Simulation summary

PET-OMat-S (machine-learned potential) run on Mn2Zn5Ga (No. 55), neutral interstitial H atom (H_{i}), 32-atom cell, from the pure elements finished: formation energy = 0.6 eV
HSE06 run on Ni2AuSn4 (No. 166), neutral native Ni interstitial (Ni_{i}), 28-atom cell, from the pure elements (remark: doubtful: it includes the strain energy of another functional's geometry) finished: formation energy = -0.1 eV